Computed values

1. AgIBr2 (space group No. 12): PBEsol elastic-constant Debye temperature T_D 115.2 K